Calculated properties

* beta-calcium pentafluoroaluminate(011), top layer half a layer of F, then F, from the bulk band edges: r²SCAN electron affinity 1.56 eV
* double perovskite Sr2TmSbO6(001), top layer O, then 2 Sr, from the bulk band edges: HSE06 (remark: 4f levels left out) electron affinity -0.34 eV
* MgAgAs-type ErPtSb(100), top layer Pt, then ErSb, from the bulk band edges: r²SCAN (remark: 4f levels left out) electron affinity 3.82 eV
* Ca2NiN2(110) (space group I4/mmm, #139), top layer Ca2NiN2, then Ca2NiN2, from the bulk band edges: HSE06 electron affinity 2.12 eV
* C10H8CoN2S2(110) (space group C2/c, #15), top layer H, then H, C, C, H, CoN, N, CH, C, S and C2S, from the bulk band edges: HSE06 electron affinity 2.28 eV
* BaHfV2O8(0001) (space group P-3m1, #164), top layer half a layer of Ba, then O, from the bulk band edges: r²SCAN electron affinity 2.34 eV
* potassium strontium hexanitrocuprate(II) (space group Fmmm, #69), (010)-oriented surface, top layer N, then K2O4, from the bulk band edges: r²SCAN electron affinity 4.17 eV
* Ba3IrO6 (space group C2/m), (11-1) surface, ending in O over BaIrO2, from the bulk band edges: HSE06 electron affinity 2.68 eV
* tetragonal tungsten(VI) oxide(100) (space group P4/ncc, #130), top layer half a layer of WO, then O, from the bulk band edges: r²SCAN electron affinity 7.21 eV; vs expt.: WO3 (P21/c): electron affinity 6.4 eV
* C20H26MnN4O12S2(1-10) (space group P-1, #2), top layer H (out of MnC2H4N2O4), then C (out of C4O), HN (out of H2N), C (out of CH2), H (out of HO2), C (out of CH) and CH, from the bulk band edges: r2SCAN+rVV10 electron affinity 3.95 eV
* Ba3Y4O9(0001) (space group R32, #155), top layer Y, then 3 O, from the bulk band edges: HSE06 electron affinity -1.98 eV
* lanthanum tantalum oxynitride(110) (space group Fmmm, #69), top layer ON, then La2Ta2N2, from the bulk band edges: HSE06 electron affinity 3.48 eV
* AgBiFe2O6(O2) (space group P1), (111) surface, ending in half a plane of O over O, from the bulk band edges: HSE06 electron affinity 5.75 eV
* LiLa4CuO8(131) (space group Cmmm, #65), top layer half a layer of O, then 2 La, from the bulk band edges: r²SCAN electron affinity 4.49 eV
* Sc6IrO12(11-20) (space group R-3, #148), top layer Sc, then O, from the bulk band edges: r²SCAN electron affinity 3.82 eV
* chalcopyrite cadmium tin phosphide(103) (space group I-42d, #122), top layer half a layer of P, then Sn, P and Cd, from the bulk band edges: HSE06 electron affinity 4.05 eV; vs expt.: CdSnP2 (chalcopyrite, I-42d): electron affinity 4.41 eV
* ScPS4 (space group P-1), (011) surface, ending in S over S, P and Sc, from the bulk band edges: r2SCAN+rVV10 electron affinity 4.79 eV
* chalcopyrite ZnSnAs2 (space group I-42d), (001) surface, ending in half a plane of As over ZnSn, from the bulk band edges: r2SCAN+rVV10 electron affinity 4.69 eV
* C2H4CuN8O2(010) (space group P-1, #2), top layer NH, then N, from the bulk band edges: r2SCAN+rVV10 electron affinity 5.15 eV
* barium uranate(010) (space group Pbcm, #57), top layer Ba, then 2 O, from the bulk band edges: r²SCAN electron affinity 1.73 eV
* La2MoO6(112) (space group I4_1/acd, #142), top layer O, then 2 La, from the bulk band edges: HSE06 electron affinity 2.14 eV
* α-stannous fluoride(10-1) (space group C2/c, #15), top layer F, then F, from the bulk band edges: r²SCAN electron affinity 2.17 eV
* K2BeF4 (space group Pnma), (100) surface, ending in K (out of KF) over F (out of KF), K, 3 F, Be, Be, 3 F, K, KF, KF and K, from the bulk band edges: r²SCAN electron affinity -1.01 eV
* NaLa2OsO6(001) (space group P2_1/c, #14), top layer half a layer of La, then O, from the bulk band edges: HSE06 electron affinity 0.92 eV
* aluminum selenite(10-11) (space group P6_3/m, #176), top layer half a layer of O, then Se, from the bulk band edges: HSE06 electron affinity 1.75 eV
* Cu2HgSiTe2Se2(111) (space group Fmm2, #42), top layer half a layer of Hg, then Te, from the bulk band edges: r2SCAN+rVV10 electron affinity 4.40 eV
* CoGeTe (space group Pbca), (001) surface, ending in Te over Co, from the bulk band edges: HSE06 electron affinity 4.35 eV
* NaY(PO4)F(001) (space group C2/m, #12), top layer half a layer of Na2O2, then PO, from the bulk band edges: r²SCAN electron affinity 0.49 eV
* silicon carbide(11-20) (space group P3m1, #156), top layer SiC, then SiC, from the bulk band edges: r²SCAN electron affinity 3.97 eV; vs expt.: SiC (4H, P63mc): electron affinity 3.7 eV (approximate)
* Sr2YInS5(100) (space group Cmc2_1, #36), top layer half a layer of Sr2YInS5, then Sr2YInS5, from the bulk band edges: r²SCAN electron affinity 3.06 eV
* VRuAs (space group F-43m), (111) surface, ending in V over Ru, from the bulk band edges: HSE06 electron affinity 3.27 eV
* Ge(TeO3)2(010) (space group P2_1/c, #14), top layer O, then O, TeO and Ge, from the bulk band edges: r²SCAN electron affinity 3.87 eV